DFT results

KSrHf2O6 (P4/mmm, tetragonal) by DFT (r2SCAN) => formation energy -3.16 eV per atom